When As on the Si site (As_Si) in beta-Si₃N₄ (charge 0, spin 1/2, about Cs symmetry, nucleus: N with 3 Si at 1.72 to 1.74 Å, 4.52 Å from the atom with the most spin, mean of 2 alike) is calculated with DD-PBE0 on HSE06 geometries (remark: this charge is never the stable one), the ¹⁴N Fermi contact hyperfine constant is 6.57 MHz, the dipolar hyperfine coupling T of ¹⁴N (A∥ = A_iso + 2T) is 0.53 MHz, the quadrupolar coupling constant C_Q for nitrogen-14 is -2.16 MHz and the net unpaired spin inside the atomic Voronoi polyhedron is 0.012 electrons.